Pt on the Sc site (Pt_Sc) in ScAl7N8 (scandium aluminum nitride) in Cm, #8 (chemically ordered alloy) was studied in DD-RSH-CAM (remark: spin-orbit coupling matters here, and is left out; less sure for a partly filled d or f shell; the carriers may be the host's own; a charge may not be stable), where its E(2+/3+) - E_VBM equals 0.67 eV and its E_CBM - E(2+/3+) equals 5.34 eV.
The Ta interstitial (Ta_i) in beta-trisilicon tetranitride (M_tot = 1 μ_B at q = 0, M_tot = 0 μ_B at q = -1, metastable state at q = -1) was studied in HSE (remark: one charge is never the lowest (negative U)), where its E(-/0) - E_VBM equals 5.22 eV and its E_CBM - E(-/0) equals 0.55 eV.
The Ag interstitial (Ag_i) in α-beryllium monoxide was studied in r2SCAN with HSE06 band edges (remark: a lower state may be missing; less sure for a partly filled d or f shell; the carriers may be the host's own; an unsure finite-size correction; the host's gap may be too narrow), where its E(+/2+) - E_VBM equals 1.86 eV and its E_CBM - E(+/2+) equals 7.70 eV.
The As interstitial (As_i) in 4H-carborundum was studied in r2SCAN with HSE06 band edges (remark: a lower state may be missing; the guest may have taken a host atom's site; the host's gap may be too narrow), where its E(+/2+) - E_VBM equals 1.16 eV, its E_CBM - E(+/2+) equals 1.98 eV, its E(0/+) - E_VBM equals 2.38 eV, its E_CBM - E(0/+) equals 0.76 eV and its E_CBM - E(-/0) equals 0.42 eV.